Calculated properties

clean strained-Si (001) surface (2×1, +1.5% in-plane strain), reaction SiH2Cl2(g) → SiH2Cl* + Cl* (dissociative adsorption; the two halves go to the two atoms of one dimer) at whichever two nearby dimer atoms give the lowest path (bare Si and bare Si), A = 2.44 nm² per surface cell; r2SCAN+rVV10 (remark: this method missed its lab check on barriers; a barrierless path may exist); activation barrier relative to the adsorbed state 0.13 eV; E$_{TS}$ relative to separated reactants -0.29 eV; activation energy of the reverse reaction 2.11 eV; overall barrier height, largest energy difference between any state and a later, higher one 0.13 eV
Ge–H cleavage of GeH(GeH$_{3}$)$_{2}$-H by OH⁻ (germanium cluster model, aqueous), 1 further explicit water, etchant at 1 mol/L, direct path with no adduct; PBE0-D3(BJ)/SMD//B3LYP-D4 (remark: this method missed its lab check; no saddle was found, so a constrained structure stands in for it; with so few waters the separated reactants lie too high, so the etchant seems too reactive); free energy ΔG at 25 °C of the first activated complex, in which Ge-O forms as Ge-H breaks, taking the separated reactants as zero 101.2 kJ mol⁻¹
an adlayer of CO on Si-terminated tetragonal WSi2(112), 1.24 nm² cell; rev-vdW-DF2 (remark: at best metastable in rev-vdW-DF2; lies above a mixture of thinner and denser layers in rev-vdW-DF2); work function at an adsorbate density of 3.2 nm⁻² 5.27 eV; average net Bader charge on each adsorbate at 3.2 nm^-2 -0.42 e
isolated Cu adatom on the single-layer Mo0.75Cu0.25/Mo(110) surface alloy; transition-state theory on r2SCAN+rVV10 (remark: not checked against measurements; the added element's arrangement is assumed); per-path rate constant for hopping in the lowest-barrier direction at 25 °C 110000 s⁻¹; per-path rate constant for hopping in the lowest-barrier direction at 100 °C 3.5e+06 s⁻¹; per-path rate constant for hopping in the lowest-barrier direction at 250 °C 1.7e+08 s⁻¹; per-path rate constant for hopping in the lowest-barrier direction at 400 °C 1.4e+09 s⁻¹
fcc Ir, substitutional aluminum atom; DFT (PBEsol) (remark: this method missed its lab check); V$_{rel}$ -0.5 Å^3; slope of the defect formation energy versus biaxial strain in the (111) plane (tensile positive) 19 meV/%; formation energy change per unit tensile strain under [100] uniaxial stress 6 meV/%
t-phase Hf$_{0.5}$Zr$_{0.5}$O$_{2}$ (space group P42/nmc) with 6.25 cation% Ge, epitaxially strained to the (001) plane of the polar phase at -2% biaxial strain, in its own lowest-energy orientation, single Hf$_{15}$Zr$_{15}$Ge$_{2}$O$_{64}$ SQS; HSE06 on r2SCAN+rVV10 geometries (remark: not checked against measurements); calculated bandgap (counting any defect levels) 5.9 eV
the aqueous conversion of [Mn(NH3)6]³⁺ (octahedral, quintet) to [Mn(NH3)6]³⁺ (octahedral, triplet); PBE0-D3(BJ)/SMD//B3LYP-D4 with no outer waters (remark: not checked against measurements); standard Gibbs energy difference (products − reactants) at 25 °C 38.5 kJ mol⁻¹
gas-phase reaction e + IrF$_{3}$(NH$_{2}$) → IrF$_{2}$(NH$_{2}$) + F⁺ + 2e; PBE0-D3(BJ)//ωB97X-D3(BJ) (remark: not checked against measurements); thermochemical threshold at 0 K 21.06 eV
Mo_ad on free-standing ML 2H-MoSe$_{2}$; r2SCAN+rVV10+SOC (remark: the same atoms are lower as another defect; such values missed their lab check); E(0/+) - E$_{VBM}$ 0.72 eV; E$_{CBM}$ - E(0/+) 0.74 eV; (+1/0) transition level referenced to vacuum -4.76 eV; E(-/0) - E$_{VBM}$ 1.27 eV; E$_{CBM}$ - E(-/0) 0.19 eV; (0/-1) transition level referenced to vacuum -4.21 eV
oxygen interstitial in a TiN(001)/amorphous HfO$_{2}$/TiN(001) sandwich with 5.2 additional oxygen atoms per nm², interface 1, 1.5 Å from the electrode's surface plane, 8.6×10¹³ /cm²; LAK (remark: one site in one model; includes another atom's leaving its site); number of electrons donated to the metal gate by the defect, Bader partitioning -1.54; Bader charge of the O atom -1.17 e
methylated amorphous SiO2 (a model of SiOCH), with 2.8 Si-CH3 and 1.4 OH per nm², reaction O-H* + SiPh(OMe)3 → O-SiPh(OMe)2* + MeOH (SiPh(OMe)3 = trimethoxy(phenyl)silane), 1.45 nm² cell; r2SCAN+rVV10 (remark: one patch of a glass that a learned potential made; the slab may have a lower form); interatomic distance across the newly formed Si–O bond in the relaxed product 1.62 Å
SiH$_{2}$F on Ni/Si-terminated NiSi(111); RPBE//rev-vdW-DF2 (remark: the same calculation in rev-vdW-DF2 missed its lab check); formation energy referenced to gas-phase HF, SiH$_{4}$ and H$_{2}$ -1.48 eV
the transition state of the gas-phase reaction MoOCl4 + SiH3OH → MoO(OSiH3)Cl3 + HCl, singlet path; second reactant: a molecular model of a lone silanol, in its smallest model; surface modeled: silica; ωB97X-D3(BJ); length of the Mo-Cl bond being cleaved 2.75 Å; bond order (Mayer) of the Mo–Cl bond undergoing cleavage 0.52; length of the H-O bond being cleaved 1.23 Å; bond order (Mayer) of the H–O bond undergoing cleavage 0.37; r_Mo–O (forming bond) 2.03 Å; Mayer bond order of the incipient Mo···O bond 0.59
SiBr$_{3}$Cl(a) → SiBr$_{2}$Cl(a) + Br(a) on the Si-terminated (10-12) face of NbSi$_{2}$; harmonic transition-state theory on RPBE//rev-vdW-DF2 (remark: the reactant is unbound in this method, so this means little); log10(k$_{1}$/s⁻¹), forward step, T = 200 °C 6.9; log10(k$_{1}$/s⁻¹), forward step, T = 300 °C 7.9; log10(k$_{1}$/s⁻¹), forward step, T = 400 °C 8.6
monoclinic HfO2 (space group P21/c), S on O's site, on the O site with 3 Hf neighbours at a mean 2.08 Å, net spin 1 μB at charge +5 and 0 μB at charge +4; r2SCAN meta-GGA (remark: it has rearranged away from the named sites; one charge is never the lowest (negative U); the same atoms are lower as another defect; an unsure charge correction; one charge would lose its carrier to a band; such values missed their lab check); energy of the effective phonon mode at charge +5, 1D configuration coordinate for the +5/+4 transition 30 meV; lattice relaxation energy in charge state +4, starting from the relaxed structure of charge state +5 1.19 eV; electron–phonon coupling strength (Huang–Rhys factor) in charge state +4, from the geometry of charge state +5 44; energy of the effective phonon mode at charge +4, 1D configuration coordinate for the +5/+4 transition 22 meV; photoluminescence linewidth at 0 K for recombination of a conduction-band electron with the defect in charge state +5 0.48 eV
amorphous Ga-Zn oxide (Ga:Zn = 1:5), Zn atom (bonded to 4 O; 2.61 Å from the defect) at an O vacancy holding one H (charge -1; as H on metal; the missing O was bonded to 2 Ga and 1 Zn; nearest metals Ga at 1.7 Å, Zn at 1.8 Å, Ga at 2.5 Å, Zn at 3.1 Å and Zn at 3.3 Å); HSE06 on r2SCAN geometries (remark: such values missed their lab check; a learned potential made the glass; metals trap two of the electrons, and in HSE06 such forms are almost never as stable as charge +1); C_Q(⁶⁷Zn) 24.9 MHz